At the a learned potential, on slabs that it relaxed and DFT didn't level, In2HfF6 (P-3m1) shows a mean surface energy γ of the equilibrium morphology (slabs relaxed by ML force field, not by DFT) of 0.11 J/m2, an area fraction of the dominant facet family in the Wulff shape (MLIP-relaxed slabs, no DFT relaxation) of 56 %, a flatness of the Wulff polyhedron based on surface slabs relaxed only with a machine-learned force field of 2.39, an elongation of the equilibrium crystal shape from slabs relaxed with a machine-learned potential rather than DFT of 1 and an equilibrium morphology sphericity (slabs optimised by ML potential, not by DFT) of 0.76.
At the DFT (r2SCAN) level, CaZn7O8 (P3m1) shows a G of 36 GPa and a Young modulus of 98 GPa.
According to RPBE, IrBe (Pm-3m) (remark: +0.05 eV on another face) has a ΔE(*H) − ΔE(*NH2) (GGA-RPBE) of -0.39 eV.
According to r2SCAN+rVV10, SrEu2Zn (Cmcm) has a highest magnetic moment on any atom of 7.03 Bohr magnetons, a μ_0M_s of 1.28 T, an abs((N_↑ − N_↓)/(N_↑ + N_↓)) at E_F of 66 % and an energy gain of the FM state over the most stable alternative spin configuration of 21 meV per magnetic atom.
In experiments on FeBO3 (R-3c), the shear modulus is 115.1 GPa (trigonal, 298 K, Hill average of single-crystal stiffnesses, Brillouin scattering). At the r2SCAN+U level, calcite-type iron borate shows a G of 104 GPa and a Young modulus of 264 GPa.
At the DFT (r2SCAN) level, a (110)-oriented full-Heusler Co2FeSn surface (remark: on (110), next to Co and Fe) shows a dissociative chemisorption energy of NH3 with fragments on neighbouring sites at the r²SCAN level of -0.78 eV.
According to band alignment in G0W0 (on r2SCAN's bands), a (010)-oriented NaBi5Ta4O18 surface (Cm) (remark: from the mean of two faces 2.2 eV apart) has a G₀W₀ ionisation potential (IP) of 6.93 eV, an E_vac − E_CBM (G_0W_0) of 2.41 eV, a G0W0 valence band offset (hole barrier) from CdTe at the most stable surface of 0.64 eV, a G0W0 limiting barrier height from CdTe of 0.64 eV and a conduction-band discontinuity ΔE_C with respect to CdTe (one-shot GW, lowest-energy surface) of 2.08 eV.
At the DFT (r2SCAN) level, half-Heusler LiInSn shows a G of 24 GPa and a Young modulus of 59 GPa.